Task: estimate the r²SCAN result for Ba2MnNiAs2N (P1) (remark: doubtful: the cell and its end members may not have kept one structure).
Answer: energy of mixing from Ba2Ni2As2N and Ba2Mn2As2N in the C2/m structure -171.0 meV/atom